DFT results

## Tb2FeGa8 (space group P4/mmm)
r2SCAN results
electrons per atom (filled shells, Ga 4p): 1.9
band centre from the Fermi level (filled shells, Ga 4p): -3.44 eV

## C$_{8}$H$_{6}$AgF$_{6}$N$_{4}$P (space group Fdd2, no. 43)
r2SCAN+rVV10 results
electrons per atom (filled shells, Ag 4d): 9.8
band centre from the valence band top (filled shells, Ag 4d): -1.61 eV
electrons per atom (filled shells, C 2p): 2.5
band centre from the valence band top (filled shells, C 2p): -5.85 eV
electrons per atom (filled shells, P 3p): 0.8
band centre from the valence band top (filled shells, P 3p): -8.26 eV

## Ru$_{2}$CaGeAs (space group I4mm, no. 107)
r2SCAN results
electrons per atom (filled shells, As 4s): 1.6
band centre from the Fermi level (filled shells, As 4s): -12.09 eV
electrons per atom (filled shells, As 4p): 3.6
band centre from the Fermi level (filled shells, As 4p): -4.42 eV

## Ru$_{2}$CaB$_{6}$ (space group Immm, no. 71)
r2SCAN results
electrons per atom (filled shells, Ru 4d): 7.1
band centre from the Fermi level (filled shells, Ru 4d): -3.78 eV
electrons per atom (filled shells, B 2p): 2.5
band centre from the Fermi level (filled shells, B 2p): -5.06 eV

## C14H10CdN6O6 (space group C2/c)
r2SCAN+rVV10 results
electrons per atom (filled shells, N 2p): 2.9
band centre from the valence band top (filled shells, N 2p): -5.06 eV
electrons per atom (filled shells, H 1s): 0.7
band centre from the valence band top (filled shells, H 1s): -5.98 eV

## PdCs$_{4}$P$_{2}$Se$_{8}$ (space group P2$_{1}$/c, no. 14)
r2SCAN+rVV10 results
electrons per atom (filled shells, Cs 5p): 6.0
band centre from the valence band top (filled shells, Cs 5p): -8.02 eV
electrons per atom (filled shells, Pd 4d): 9.0
band centre from the valence band top (filled shells, Pd 4d): -2.35 eV
electrons per atom (filled shells, P 3p): 2.9
electrons per atom (filled shells, Se 4p): 4.6

## CuYBaTe$_{2}$Se (space group Cmcm, no. 63)
r2SCAN+rVV10 results
electrons per atom (filled shells, Ba 5p): 6.0
band centre from the valence band top (filled shells, Ba 5p): -13.46 eV
electrons per atom (filled shells, Y 4d): 1.9
electrons per atom (filled shells, Cu 3d): 9.8
band centre from the valence band top (filled shells, Cu 3d): -2.02 eV
electrons per atom (filled shells, Te 5s): 1.8

## ZnPt$_{6}$Ni$_{2}$ (space group P4$_{2}$/mnm, no. 136)
r2SCAN results
electrons per atom (filled shells, Ni 3d): 8.7
band centre from the Fermi level (filled shells, Ni 3d): -1.94 eV
electrons per atom (filled shells, Pt 5d): 9.0
band centre from the Fermi level (filled shells, Pt 5d): -3.41 eV
electrons per atom (filled shells, Zn 3d): 10
band centre from the Fermi level (filled shells, Zn 3d): -7.15 eV

## MgThAsN (space group R$\bar{3}$m, no. 166)
r2SCAN results
electrons per atom (filled shells, Th 6d): 2.0
band centre from the valence band top (filled shells, Th 6d): -2.93 eV
electrons per atom (filled shells, Th 5f): 0.6
band centre from the valence band top (filled shells, Th 5f): -1.50 eV
electrons per atom (filled shells, As 4s): 1.7
band centre from the valence band top (filled shells, As 4s): -9.98 eV

## Au$_{2}$Ba$_{6}$N (space group P2$_{1}$/c, no. 14)
r2SCAN results
electrons per atom (filled shells, Ba 5p): 6.0
band centre from the Fermi level (filled shells, Ba 5p): -14.27 eV
electrons per atom (filled shells, Au 5d): 9.8
band centre from the Fermi level (filled shells, Au 5d): -4.50 eV
electrons per atom (filled shells, N 2p): 4.8
band centre from the Fermi level (filled shells, N 2p): -2.08 eV

## Ga$_{3}$AuSc$_{4}$ (space group Pmm2, no. 25)
r2SCAN results
electrons per atom (filled shells, Sc 3d): 1.8
band centre from the Fermi level (filled shells, Sc 3d): -1.71 eV
electrons per atom (filled shells, Au 5d): 9.5
band centre from the Fermi level (filled shells, Au 5d): -5.45 eV
electrons per atom (filled shells, Ga 4s): 1.2
band centre from the Fermi level (filled shells, Ga 4s): -6.54 eV

## TaTi$_{3}$Sc$_{2}$N$_{6}$ (space group C2/m, no. 12)
r2SCAN results
electrons per atom (filled shells, N 2p): 4.2
band centre from the Fermi level (filled shells, N 2p): -5.33 eV

## manganic fluoride (MnF$_{3}$) (space group C2/c, no. 15)
r2SCAN+U results
electrons per atom (filled shells, Mn 3d): 4.7
band centre from the valence band top (filled shells, Mn 3d): -3.85 eV
electrons per atom (filled shells, F 2p): 5.6
band centre from the valence band top (filled shells, F 2p): -4.04 eV

## Ru$_{3}$ThC (space group Pm$\bar{3}$m, no. 221)
r2SCAN results
electrons per atom (filled shells, C 2p): 3.1
band centre from the Fermi level (filled shells, C 2p): -5.57 eV

## MgPdGa (space group P-6m2)
r2SCAN results
electrons per atom (filled shells, Pd 4d): 9.4
band centre from the Fermi level (filled shells, Pd 4d): -3.54 eV
electrons per atom (filled shells, Ga 4s): 1.4
band centre from the Fermi level (filled shells, Ga 4s): -6.60 eV
electrons per atom (filled shells, Ga 4p): 2.7
band centre from the Fermi level (filled shells, Ga 4p): -3.35 eV

## FeMoTi$_{2}$ (space group P4/mmm, no. 123)
r2SCAN results
electrons per atom (filled shells, Ti 3d): 2.9
band centre from the Fermi level (filled shells, Ti 3d): -1.60 eV
electrons per atom (filled shells, Mo 4d): 5.5
band centre from the Fermi level (filled shells, Mo 4d): -1.80 eV
electrons per atom (filled shells, Fe 3d): 6.8
band centre from the Fermi level (filled shells, Fe 3d): -2.08 eV

## TlCuSeO$_{5}$H (space group P2$_{1}$/m, no. 11)
r2SCAN+U results
electrons per atom (filled shells, Tl 6s): 1.9
band centre from the valence band top (filled shells, Tl 6s): -2.33 eV
electrons per atom (filled shells, Tl 6p): 0.5
band centre from the valence band top (filled shells, Tl 6p): -2.97 eV
electrons per atom (filled shells, Cu 3d): 9.2
band centre from the valence band top (filled shells, Cu 3d): -3.08 eV

## GaAuV (space group P2$_{1}$/m, no. 11)
r2SCAN results
electrons per atom (filled shells, Ga 4p): 2.5
band centre from the Fermi level (filled shells, Ga 4p): -3.78 eV

## AgZrB (space group R3m, no. 160)
r2SCAN results
electrons per atom (filled shells, Zr 4d): 3.0
band centre from the Fermi level (filled shells, Zr 4d): -2.54 eV
electrons per atom (filled shells, Ag 4d): 9.8
band centre from the Fermi level (filled shells, Ag 4d): -4.90 eV
electrons per atom (filled shells, B 2p): 2.5
band centre from the Fermi level (filled shells, B 2p): -4.66 eV

## Ba2Ac2Te5 (space group Cmce)
r2SCAN+rVV10 results
electrons per atom (filled shells, Ba 5p): 6.0
band centre from the valence band top (filled shells, Ba 5p): -13.10 eV
electrons per atom (filled shells, Ac 6d): 2.0
electrons per atom (filled shells, Ac 5f): 0.5
band centre from the valence band top (filled shells, Ac 5f): -2.46 eV
electrons per atom (filled shells, Te 5s): 1.7

## InCuY (space group Pmma, no. 51)
r2SCAN results
electrons per atom (filled shells, In 5p): 2.4
band centre from the Fermi level (filled shells, In 5p): -2.54 eV

## Sr4Pt3Ag (space group Pmm2)
r2SCAN results
electrons per atom (filled shells, Pt 5d): 9.5
band centre from the Fermi level (filled shells, Pt 5d): -2.50 eV
electrons per atom (filled shells, Ag 4d): 9.9
band centre from the Fermi level (filled shells, Ag 4d): -5.26 eV

## FeCoRhIr (space group Pmmm)
r2SCAN results
electrons per atom (filled shells, Fe 3d): 6.4
band centre from the Fermi level (filled shells, Fe 3d): -3.63 eV
electrons per atom (filled shells, Co 3d): 7.5
band centre from the Fermi level (filled shells, Co 3d): -3.08 eV
electrons per atom (filled shells, Rh 4d): 8.4
band centre from the Fermi level (filled shells, Rh 4d): -2.91 eV

## TlCs$_{3}$Cl$_{6}$ (space group P2$_{1}$/c, no. 14)
r2SCAN+rVV10 results
electrons per atom (filled shells, Cs 5p): 6.0
band centre from the valence band top (filled shells, Cs 5p): -5.83 eV
electrons per atom (filled shells, Tl 6s): 1.0
band centre from the valence band top (filled shells, Tl 6s): -5.27 eV
electrons per atom (filled shells, Tl 6p): 1.3
electrons per atom (filled shells, Cl 3p): 5.6